Calculated properties

According to hybrid DFT (HSE06), the (11-20) BInNP surface (R3m) (6.8 Å film) has a computed direct band gap of 1.270 eV.

According to PBE+D3(BJ), Mo2S7SeW2 (P3m1) has a computed max. energy gap near EF of 0.641 eV and a computed gap between the highest occupied and lowest unoccupied levels of 0.641 eV.

At the DFT (PBEsol) level, the (0001) surface of α-Ga2O3 (R-3c) (9.0 Å film) shows a conduction band minimum below the vacuum level of 4.06 eV. In experiments on Ga2O3 (C2/m), the electron affinity is 4 eV (approximate).

At the optB88-vdW level, S2Se2TaW (P3m1) shows a density of states within about 0.4 eV of the Fermi energy of 0.369 states/eV per atom.

According to DFT (PBE), a sheet of Hf3S3Se2Te (remark: doubtful: it includes the strain energy of another functional's geometry) has a mixing enthalpy ΔH_mix with respect to HfSeS and HfTeS in the same 2D structure of 0.682 meV per atom.

According to DFT (PBEsol), AsNbPTa (Imm2) (remark: doubtful: it includes the strain energy of another functional's geometry) has a formation energy from the elements of -0.86 eV/atom.

According to DFT (PBEsol), the (001) surface of HfZrO4 (P21/c) (10.8 Å film) has an E_vac − E_VBM of 6.67 eV.

According to DFT-LDA, a sheet of SnSSe (P3m1) (2 layers) has a computed direct band gap of 1.082 eV.

According to SevenNet-l3i5+D3(BJ) (machine-learned potential), the (0001) β-N4Si3 surface (P6_3/m) (4.4 Å film) has a specific surface energy of 3.15 J m-2. Experiment gives N4Si3 (phase not stated) a mean surface energy of 1.8 J/m² (clean powder).

At the DFT-LDA level, a sheet of MoSTe (P-3m1) (1 layer) (remark: doubtful) shows a conduction band minimum below the vacuum level of 3.53 eV.

According to DFT (PBEsol), Ge2NiPd (Pmn2_1) has a volume of 14.6 Å^3/atom.

At the optB88-vdW level, the (100) HfO6Sr2Zr surface (I4/m) (11.5 Å film) (remark: doubtful: it includes the strain energy of another functional's geometry) shows a specific surface energy of 1.47 J m-2.